Calculated properties

At the r2SCAN+rVV10 level, Mo(110) in contact with Nb2C(01−12) shows a work of separation W_sep of 4.05 J/m^2, a work of adhesion (capped at twice the metal surface energy) of 4.05 J/m^2, a wetting angle of 78.4 ° and a vertical distance across the interface of 1.93 Å.
At the r2SCAN+rVV10 level, zinc-blende BN(110) on HfS2(0001) shows a work of separation W_sep of 0.299 J/m^2, a minimum atom–atom distance between film and substrate of 3.22 Å and an interface dipole of -0.0733 eV.
At the r2SCAN+rVV10 with HSE06 band edges level, KNdS2(10-14) covered by ThTe(100) (remark: this method failed a lab check: a barrier's change between two metals on one substrate; 4f levels left out) shows an n-type barrier height of 0.232 eV and a p-type barrier height of 2.84 eV.
At the r2SCAN+rVV10 level, HfSe3(001) on Bi2Sn2O7(110) shows a work of separation W_sep of 0.260 J/m^2, a minimum atom–atom distance between film and substrate of 3.03 Å and an interface dipole of -0.515 eV.
At the HSE06+SOC level, the Hg0.5Zn0.0625Cd0.4375Se0.4375Te0.5625/ZnCdTe (81.25% Zn) interface, strained to MgS0.0625Te0.9375 (001) shows a conduction band offset E_c(Zn0.8125Cd0.1875Te) − E_c(Hg0.5Zn0.0625Cd0.4375Se0.4375Te0.5625) of 1.23 eV, a valence band offset E_v(Hg0.5Zn0.0625Cd0.4375Se0.4375Te0.5625) − E_v(Zn0.8125Cd0.1875Te) of -0.0437 eV, a calculated band gap E_g of Hg0.5Zn0.0625Cd0.4375Se0.4375Te0.5625 of 0.334 eV and a calculated band gap E_g of Zn0.8125Cd0.1875Te of 1.52 eV.
At the r2SCAN+rVV10 level, In(101) in contact with ZrC(001) shows a work of separation W_sep of 1.66 J/m^2, a work of adhesion (capped at twice the metal surface energy) of 1.03 J/m^2, a wetting angle of 0 ° and a vertical distance across the interface of 2.55 Å.
According to r2SCAN+rVV10, Bi4Ge3O12(100) on CaTe(100) has a work of separation W_sep of 0.958 J/m^2, a minimum atom–atom distance between film and substrate of 2.17 Å and an interface dipole of 1.44 eV.
At the r2SCAN+rVV10 level, Fd-3m Gd2Sn2O7(110) on F-43m GaP(110) shows a work of separation W_sep of 1.00 J/m^2, a minimum atom–atom distance between film and substrate of 1.93 Å and an interface dipole of -1.21 eV.
At the r2SCAN+rVV10 with HSE06 band edges level, Cmcm ZrSi2(010) on P3121 GeO2(10-11), fit 2 (remark: this method failed a lab check: a barrier's change between two metals on one substrate) shows an n-type barrier height of 0.512 eV and a p-type barrier height of 4.92 eV.
According to r2SCAN+rVV10, ferroelectric orthorhombic HfO2(100) on GeS(001) has a work of separation W_sep of 0.410 J/m^2, a minimum atom–atom distance between film and substrate of 2.80 Å and an interface dipole of 0.340 eV.
At the r2SCAN+rVV10 with HSE06 band edges level, CaTa4O11(11-20) covered by Ta(110) (remark: this method failed a lab check: a barrier's change between two metals on one substrate) shows an n-type barrier height of 0.914 eV and a p-type barrier height of 4.04 eV.
At the r2SCAN+rVV10 level, Cu2GeTe3(010) on Sn(100) shows a work of separation W_sep of 0.557 J/m^2, a minimum atom–atom distance between film and substrate of 2.66 Å and a Φ(Cu2GeTe3) − Φ(Sn) of 0.562 eV.
According to r2SCAN+rVV10, Cmc21 HfGeTe4(010) on Fdd2 Ag2O3(110) has a work of separation W_sep of 1.60 J/m^2, a minimum atom–atom distance between film and substrate of 1.83 Å and an interface dipole of -1.66 eV.
At the r2SCAN+rVV10 with HSE06 band edges level, R-3 La4Ti3O12(10-14) on F-43m AlAs(100) shows a valence band offset E_v(La4Ti3O12) − E_v(AlAs) of -3.41 eV and a conduction band offset E_c(La4Ti3O12) − E_c(AlAs) of -0.894 eV.
According to r2SCAN+rVV10 with HSE06 band edges, R-3m Pt2Te3(0001) on P-31m Li2ZrF6(10-10) (remark: this method failed a lab check: a barrier's change between two metals on one substrate) has an n-type barrier height of 2.99 eV and a p-type barrier height of 5.99 eV.
According to HSE06, orthorhombic BaCdO2 (Pnma) has a calculated E_g^dir of 2.40 eV and a calculated E_g (with SOC) of 2.28 eV.